Calculated properties

Calculations on Ge₂ZnO₂Br₂ in P-1 with HSE yield a computed energy gap of 3.20 eV.
Calculations on the (110) surface of Y4NbN5 in I4 (5.3 Å film) with HSE yield a computed energy gap of 0.00 eV.
With HSE, we obtain for the (100) Ti₅In₂Sb surface in I4/mmm (film thickness 4.1 Å) a computed energy gap of 0.00 eV.
With HISS, we obtain for Si2GeSn in Fmm2 a computed energy gap of 0.56 eV.
Measurements on AuIn (phase not stated) find a band gap of 0 eV (a metal, no gap). Calculations on AuIn in P63/mmc with HISS+SOC yield a computed energy gap of 0.00 eV.
With GGA-PBEsol, we obtain for the (001) CsC₂N₅ surface in C2/c (film thickness 6.0 Å) a computed energy gap of 4.41 eV.
Calculations on the (010) surface of GaAl2As2Sb in Imm2 (12.4 Å film) with HSE12s yield a computed energy gap of 1.19 eV.
Calculations on CaLa₂Ag₂Al₇ in R3m with HSE yield a computed energy gap of 0.00 eV.
Calculations on the (010) surface of NaO2Br in P21/c (11.3 Å film) with HISS yield a computed energy gap of 4.52 eV.
Calculations on the (100) MnAg₃Se₄ surface in I-42m (film thickness 8.8 Å) with PBEsol+DMFT yield a computed energy gap of 0.00 eV.
With HSE, we obtain for Ba₄Sr₄Si₃Ge in P-43m a computed energy gap of 0.55 eV.
Calculations on La5Sn2Ge in Pbam with mBEEF yield a computed energy gap of 0.00 eV.
As measured, Al2Te3 (phase not stated) has a band gap of 2.4 eV. With HSE, we obtain for Al₂Te₃ in R-3 a computed energy gap of 0.47 eV.
With GGA-PBEsol, we obtain for Ag2HgGeTe4 in I-4 a computed energy gap of 0.00 eV.
Calculations on the (100) SrMgAu₅ surface in I-4m2 (film thickness 7.1 Å) with HSE yield a computed energy gap of 0.00 eV.
With HISS, we obtain for HfTiV₁₀ in C2/m a computed energy gap of 0.00 eV.
Calculations on the (110) surface of TiTaNbMo6 in Fmm2 (8.6 Å film) with r²SCAN yield a computed energy gap of 0.00 eV.
Calculations on the (010) Ba₂SrReO₆ surface in C2/m (film thickness 6.0 Å) with HSE03 yield a computed energy gap of 0.00 eV.
With HSE, we obtain for Sr₂In₃Bi₂ in C2/m a computed energy gap of 0.00 eV.
Calculations on the (110) Sc₃MnNi₂ surface in P4/mmm (film thickness 8.8 Å) with HSE yield a computed energy gap of 0.00 eV.
Calculations on the (100) Hf₃Si surface in I-4 (film thickness 10.8 Å) with HSE yield a computed energy gap of 0.00 eV.
Calculations on the (001) surface of Rh5In6 in Immm (20.3 Å film) with r²SCAN yield a computed energy gap of 0.00 eV.
Calculations on a two-dimensional crystal of Re₂SSe₃ in P-1 (3-layer slab) with HISS yield a computed energy gap of 2.00 eV.
With r²SCAN, we obtain for the (11-20) Zr₃C surface in R-3m (film thickness 4.9 Å) a computed energy gap of 0.00 eV.